Simulation summary

* ScZr12Al3 in P4/mmm, neutral Zr vacancy (site 4 of 5), 32-atom cell, from the pure elements: DFT (PBEsol) formation energy 2.22 eV